First-principles data

r²SCAN run on tetragonal PdIr7Si4 (I-42m) (remark: without LO-TO splitting) finished: highest zone-center phonon frequency = 403 cm⁻¹
MACE-MPA-0 (machine-learned potential) run on orthorhombic NiSi2P3 (Imm2), uniaxial [100] strain of +3% finished: energy relative to the unstrained cell = 3.462 meV/atom, uniaxial stress, positive in tension = 2.163 GPa